First-principles data

Formula  Symmetry  Case  Method  Remark  Result
PtGaSi (platinum gallium silicide)  P4/nmm  (100) surface, 10.2 Å thick film  HISS  -  work function Φ 4.80 eV
Mo  -  cadmium substitutional, 1 out of 32  HSE06  doubtful: it includes the strain energy of another functional's geometry  energy of substitution 1.80 eV
Mn3Ga2Al  Cmmm  (100) surface, 7.6 Å film  GAM  doubtful: it includes the strain energy of another functional's geometry  specific surface energy 1.51 J/m²
Hf4MnRh3  P4/mmm  (110) surface, 6.8 Å film  HSE06  doubtful  work function Φ 4.05 eV
intermetallic SrCuBi  P4/nmm  yttrium substituting for strontium, 1 out of 8  r2SCAN  -  energy of substitution 0.42 eV
ordered CsZn₀.₅Cd₀.₅As  P-4m2  -  PBEsol  -  cell volume per atom 29.2 Å3/atom
intermetallic Ti₃Nb₂Ru₆Al  Pmm2  neutral aluminum antisite on the niobium site (site 2 of 2), supercell of 24 atoms  vdW-DF2  -  N(E) within ~0.4 eV of EF 0.328 states/eV per atom
TaPt9Ga2  P4/mmm  Pb substituting for Ga, 1 in 8  HSE06  -  N(E) within ~0.4 eV of EF 0.314 states/eV per atom
Nb₃AlC₂N₂  P3m1  neutral niobium monovacancy (next to 4 C), supercell of 32 atoms  PBEsol  -  N(E) within ~0.4 eV of EF 0.425 states/eV per atom
intermetallic Y₂PdIn₈  P4/mmm  silver substituting for indium (site 1 of 3), 1 out of 24  PBEsol  -  N(E) within ~0.4 eV of EF 0.363 states/eV per atom
(110) Sc₄AsSe₄ surface  I4/m  18.0 Å thick film  r2SCAN+rVV10  -  work function Φ 3.76 eV
(100) ordered Ga₀.₆Al₀.₄P surface  Imm2  7.7 Å thick film  LDA  doubtful: it includes the strain energy of another functional's geometry  specific surface energy 1.02 J/m²
Co5Pd2  C2/m  (001) surface, 15.1 Å film  PET-OMat-S (machine-learned potential)  -  specific surface energy 1.72 J/m²
intermetallic PtCu₃  Fmmm  -  PBEsol  -  θD from the mean sound velocity 312.0 K
ordered Mg₂PtIn₀.₅Al₀.₅  P-6m2  -  SevenNet-0 (machine-learned potential)  -  cell volume per atom 18.9 Å3/atom
AsS  C2/m  Br substituting for S, 1 in 24  optPBE-vdW  -  N(E) within ~0.4 eV of EF 0.150 states/eV per atom
Hf₃PtSe₈ (hafnium platinum selenide)  C2/m  2D form, 1 ML  HSE06+D3  -  IP 5.80 eV
Zr₃InN (zirconium indium nitride)  Cmcm  carbon substituting for nitrogen, 1 out of 6  HSE06  -  N(E) within ~0.4 eV of EF 0.430 states/eV per atom
intermetallic Mg₄La₂AuAg  Amm2  aluminum substituting for magnesium (next to 2 Ag, 1 Au, 5 La and 4 Mg), 1 out of 16  r2SCAN  -  unit cell dimension a 8.075 Å; unit cell dimension b 4.644 Å; c lattice constant 10.54 Å; average of the 12 shortest interatomic distances from the doping site 3.235 Å; change in cell volume per atom -1.100 %
Au6GeBi2  P-3m1  (0001) surface, 11.6 Å film  LDA  -  work function Φ 5.30 eV
intermetallic Ag₂NiAu  Cmmm  -  r2SCAN  -  unit cell dimension a 3.989 Å; unit cell dimension b 3.997 Å; c lattice constant 7.806 Å; ρ 12.58 g cm⁻³; mean nearest-neighbour (NN) spacing 2.698 Å; mean interatomic distance between nickel and its 12 nearest neighbouring atoms 2.713 Å
RhSn4  P4/nbm  (101) surface, 8.5 Å film  HSE06  -  N(E) within ~0.2 eV of EF 0.331 states/eV per atom
Ta5V5Ge6  Amm2  Sn substituting for Ge (site 2 of 4), 1 in 12  SevenNet-0 (machine-learned potential)  -  energy of substitution 1.41 eV
ReO₂F₃  P2₁/c  tungsten substituting for rhenium, 1 out of 8  r2SCANh  -  computed energy separation between the highest filled and lowest empty states 2.963 eV; net spin magnetisation per cell 1 μB; largest atomic spin magnetic moment 0.721 μB
RhNiAl2  -  (110) film, about 12 Å thick, with Co for the outermost Al  HSE06  doubtful  work function Φ 4.55 eV
Zr₃GeO₈  I-42m  beryllium substituting for germanium, 1 out of 4  DD-r2SCANH  doubtful: a hybrid seldom loses a moment, so this one has probably kept a false state from its start  computed largest Eg near the Fermi energy 3.068 eV; computed energy separation between the highest filled and lowest empty states 1.270 eV; net spin magnetisation per cell 0.000 μB; largest atomic spin magnetic moment 0.432 μB
Ba5SeS3Te  Cm  -  HSE06  -  mean interatomic distance between selenium and its 6 nearest neighbouring atoms 3.310 Å; mean interatomic distance between sulfur and its 6 nearest neighbouring atoms 3.258 Å
D022 TiAl₃  I4/mmm  antimony substituting for titanium, doped with 11.1% antimony  r2SCAN  -  N(E) within ~0.4 eV of EF 0.382 states/eV per atom
6R-TaSe2  R3m  Pb substituting for Ta (site 2 of 2), 1 in 8  LDA  -  N(E) within ~0.4 eV of EF 0.538 states/eV per atom
In₇SnAs₅Sb  P1  dopants far apart  r2SCAN+rVV10+SOC  doubtful: it includes the strain energy of another functional's geometry  pair interaction energy (negative = attractive) -0.044 eV
TaV5Nb  P-1  -  PET-OMat-S (machine-learned potential)  -  compression modulus 164 GPa
InNiGe  F-43m  neutral In vacancy, 24-atom cell  r2SCAN+rVV10  -  N(E) within ~0.4 eV of EF 0.465 states/eV per atom